Simulation summary

formula  symmetry  case  theory  remark  net magnetic moment [μB per atom]  experiment
antiperovskite FeCo3N  -  +2.4% uniaxial strain along [110], other dimensions held  DFT-LDA  -  1.45  -
brownmillerite Sr2Fe2O5  Pbcm  -0.8% uniaxial strain along [010]  HSE  -  1.11  -
Co2PtNi  Amm2  -3% biaxial strain in the (100) plane  r²SCAN  -  1.25  -
MoMnFeZn  F-43m  -4.5% biaxial strain in the (001) plane  vdW-DF2  -  0.41  -
CsCuIrCl6  P312  -  GGA-PBEsol  -  0.11  -
WRu  Pm-3m  on the lattice of TiRu  r²SCAN  -  0.53  -
Fe3InSn2  P6/mmm  -  AM05+SOC  not the ground state  0.87  -
LiNi5  R32  spins ferromagnetic  TM  -  0.46  -
WV2S2Se4  P3m1  +4.5% shear strain between [11-20] and [1-100]  rev-vdW-DF2  -  0.19  -
Nb2Co4Al3  P-3m1  -  GGA-PBEsol  -  0.34  -
Fe5Pt4Ni  P4/mmm  +0.75% uniaxial strain along [001]  HSE12s  -  1.89  -
BaMn2F6  P-31m  spins parallel  B3PW91  -  1.11  -
RuFe2ZnC  P4/mmm  at 10 GPa  TM  -  0.78  -
NaFe2BiO6  R3  spins ferromagnetic  DFT-LDA  -  0.66  -
GaCoF6  R-3  -  PBEsol+U  -  0.50  -
RbAgRuCl6  P312  -  HLE17  -  0.22  -
Ba3SrIr2O9  P-3m1  -  GGA-PBEsol  -  0.26  -
Mo6Co7  R-3m  -  r²SCAN  -  0.88  -
MgFe3O4  Pm-3m  spins 120° order  GGA-PBEsol  -  0.00  -
wolframite-type MnMoO4  -  -2.25% biaxial strain in the (001) plane, other dimensions held  GGA-PBEsol  -  0.82  -
MgMn2O4  Cmcm  -  HSE  -  1.14  MgMn2O4 (phase not stated): saturation moment per atom = 0.029 μB (4.2 K, approximate)
MoCrIr6  P4/mmm  -4.5% uniaxial strain along [100], other dimensions held  MS-PBEl  -  0.24  -
BaNdMn2O6  P4/mmm  -  OFR2  doubtful: the cell isn't fully relaxed  1.00  -
RuCoSi  P4/nmm  +1.5% biaxial strain in the (001) plane  r²SCAN  -  0.50  -